DFT results

DFT (PBE) run on CoCuGa3 (space group P3m1) finished: net magnetization = 0.0 μB/atom
DFT (r2SCAN) run on Ba2AcNbO6 (space group R-3) finished: net magnetization = 0.0 μB/atom
r2SCAN+rVV10 run on GaAl (space group P3m1) finished: net magnetization = 0.0 μB/atom
hybrid DFT (HSE06) run on Th3O4NF (space group Imm2) finished: net magnetization = 0.0 μB/atom
hybrid DFT (HSE06) run on YScO2Te (space group Cmcm) finished: net magnetization = 0.0 μB/atom
DFT (r2SCAN) run on Dy2Pd2Cd (space group P4/mbm) (remark: 4f moments left out) finished: net magnetization = 0.0 μB/atom
HSE06+D3 run on CdGaAlTe4 (space group I-4) finished: net magnetization = 0.0 μB/atom
DFT (r2SCAN) run on AlWReO8 (space group P21/m) finished: net magnetization = 0.0 μB/atom